First-principles data

Calculations on a surface Ti atom (bonded to 4 O, and to 2 F of the adsorbate; 1.2 Å below the adsorbate-free surface's top heavy atom; Ti-O 1.78 to 2.08 Å, Ti-adsorbate F 1.98 to 2.06 Å) beside reacted MoF6 (split into F4MoO (with O from the slab, on O and Ti) and 2 × F (on Ti)) on clean rutile TiO2(110) (adsorbed at a surface density of 0.87 × 10¹⁴ per cm²) with r2SCAN on r2SCAN+rVV10 geometries (remark: other products may be lower) yield a ground-state Bader charge of Ti of 2.32 e and a Bader charge of Ti with the core hole (hole charge included) of 2.13 e.
With B3LYP-D4/C-PCM, we obtain for the third transition state in the aqueous cleavage of the Si-O bond of SiF3-OAl(OH)3⁻ (a cluster model of a silicate of Al) by HF with H3O⁺ (3 further explicit waters, etchant at 1 mol/L, its parts already together, associative path; at this point: Si-O forms) a length of the Si–O bond to the leaving group of 1.725 Å, an absolute value of the imaginary frequency of 74 cm⁻¹, a silicon–oxygen separation along the forming bond of 2.898 Å and a ∠(forming bond, bond to LG) of 72 degrees.